Simulation summary

Q: What does GGA-PBEsol give for HfNiSi (P4/nmm)?
A: The bulk modulus is 178 GPa.